crystal; symmetry; theory; result
SnRh6Ba2As; R-3, #148; r²SCAN; "interband contribution to ε_2 at 0.5 eV 36; interband contribution to ε_2 at 0.75 eV 38; interband contribution to ε_2 at 1 eV 30; interband contribution to ε_2 at 1.25 eV 31; interband contribution to ε_2 at 1.5 eV 28; interband contribution to ε_2 at 2 eV 21"
C18H15ISn; P-1, #2; r2SCAN+rVV10; formation enthalpy 0.03 eV atom⁻¹
Cs2HgTeBr6; Fm-3m; r2SCAN+rVV10; "localised surface plasmon Q factor (−ε_1/ε_2) for 633 nm light 1.3; solar absorptivity of the opaque material 55 %; visible light transmittance of a 10 nm film 82 %; average interband dielectric loss factor ε″ over the 800–2500 nm band 21"
C20H10La2O18; P-1, #2; HSE; calculated band gap E_g 3.82 eV
GaLaO3; Imma, #74; r²SCAN; "5d-projected electron count per La site in the occupied bands 1.1; normalized first moment of the occupied La 5d projected density of states about the VBM -2.25 eV; 4f-projected electron count per La site in the occupied bands 0.2; normalized first moment of the occupied La 4f projected density of states about the VBM -1.48 eV; 4s-projected electron count per Ga site in the occupied bands 0.5; normalized first moment of the occupied Ga 4s projected density of states about the VBM -5.83 eV"
GaIrCoV; F-43m, #216; r²SCAN; density of states at the Fermi level with spin-orbit coupling 0.16 per eV per atom
Au2GeS3; Cmc2_1, #36; r2SCAN+rVV10; "first-neighbor distance r(Ge–S) 2.22 Å; first-neighbor distance r(Au–S) 2.32 Å"
CaPd3Cu8; P3m1; r²SCAN; "nearest-neighbour Cu–Cu distance 2.37 Å; first-neighbor distance r(Pd–Cu) 2.71 Å; first-neighbor distance r(Ca–Cu) 2.85 Å"
FeH2C8O8F12; P-1; r2SCAN+U+rVV10; "stiffness coefficient c24 -0.3 GPa; stiffness coefficient c25 -2.9 GPa; stiffness coefficient c26 -0.9 GPa; stiffness coefficient c34 -1.0 GPa; stiffness coefficient c35 0.4 GPa; stiffness coefficient c36 -1.2 GPa"
K2Co2S3O12; P2_12_12_1, #19; HSE; maximum magnitude of the atomic-sphere moment μ(Co) 2.67 μB
In5CuTe8; P-42m, #111; r2SCAN+rVV10; "band-gap shift per unit pressure 62.9 meV/GPa; calculated bandgap volume deformation potential α_V -1.95 eV; calculated dE_g^dir/d ln V -1.95 eV; bulk modulus 31.0 GPa"
CrLi3F6; Pna2_1, #33; r2SCAN+U; "stiffness coefficient c11 87.3 GPa; stiffness coefficient c12 42.1 GPa; stiffness coefficient c13 34.1 GPa; stiffness coefficient c22 115 GPa; stiffness coefficient c23 44.0 GPa; stiffness coefficient c33 133 GPa"
C10H9AgF3N3O3S; P-1, #2; r2SCAN+rVV10; conduction-band effective mass 4.40 m₀
GaPd6Te; P4/mmm, #123; r²SCAN; cell volume per atom 15.7 Å³ per atom
PtRh2Ge4; C2/m, #12; r²SCAN; "shear modulus G 66.6 GPa; tensile modulus 173 GPa; ν 0.30; volumetric mass density 9.99 g/cm³; bulk modulus 135 GPa; A_U 1.3"
Sr4B2O8; P-1, #2; r²SCAN; "2p-projected electron count per B site in the occupied bands 1.0; normalized first moment of the occupied B 2p projected density of states about the VBM -4.91 eV; 2p-projected electron count per O site in the occupied bands 5.0; normalized first moment of the occupied O 2p projected density of states about the VBM -3.22 eV"
C16H21N3; Cc, #9; r2SCAN+rVV10; "mean Bader basin volume V_Bader of C 9.6 Å³; mean Bader basin volume V_Bader of H 6.7 Å³; mean Bader basin volume V_Bader of N 14.1 Å³"
RhK4O4; C2/m, #12; r²SCAN; "density-of-states mass of conduction electrons 12 m₀; N_c at 300 K 9.9e+20 cm^-3; spacing of the two lowest conduction bands in the spin channel of the CBM 0.00 eV; m_h* 27 m₀; density-of-states mass m_d* for holes 15 m₀; effective valence band density of states (300 K) 1.4e+21 cm^-3"
ZrK2As2S6; P-3, #147; r2SCAN+rVV10; "m* of holes parallel to the (001) plane 1.1 m₀; c-axis hole effective mass 5.3 m₀"
Zr2MnFe3; P63/mmc; r²SCAN; formation enthalpy -0.17 eV atom⁻¹
SrBa8Sb6; R-3, #148; r2SCAN+rVV10; "band-gap shift per unit pressure -85.8 meV/GPa; calculated bandgap volume deformation potential α_V 2.47 eV; calculated dE_g^dir/d ln V 2.61 eV; bulk modulus 28.8 GPa"
PtNi; P2/m, #10; r²SCAN; "stiffness coefficient c11 380 GPa; stiffness coefficient c12 144 GPa; stiffness coefficient c13 141 GPa; stiffness coefficient c22 388 GPa; stiffness coefficient c23 161 GPa; stiffness coefficient c33 347 GPa"
TaNaO3; Cmcm, #63; r²SCAN; "hole effective mass along the b axis 1.3 m₀; c-axis hole effective mass 1.3 m₀"
HfRbCsSe3; C2/c, #15; r2SCAN+rVV10 shifted to the HSE06 gap; "direct optical absorption onset E_onset at 1 μm⁻¹ 2.80 eV; calculated optical absorption onset relative to E_g 0.21 eV; direct optical absorption onset E_onset at 10 μm⁻¹ 3.29 eV; α_direct at λ = 589 nm 0.00 per μm; η_max of an ideal 0.5 μm thick solar cell (direct transitions only) 6.4 %"